Calculated properties

| Compound | Space group | Case | Functional | Result |
|---|---|---|---|---|
| Sc7V2Te2 | Imm2 | - | r²SCAN | DOS within ~0.4 eV of E_F 0.756 states/eV per atom; spin polarisation in the vicinity of the Fermi level -25.05 %; largest local spin magnetic moment μ_spin 2.404 μ_B |
| Ti3TaMn4 | Fmmm | - | r²SCAN | DOS within ~0.4 eV of E_F 1.087 states/eV per atom; energy relative to the Pmmm ordering -4.372 meV/atom |
| Pd7GeSi6 | P4/mmm | - | PBEsol | DOS within ~0.4 eV of E_F 0.367 states/eV per atom |
| Al2In4N5As | P3m1 | with the lattice vectors of In4Ga2N5As | r²SCAN | DOS within ~0.4 eV of E_F 0.153 states/eV per atom |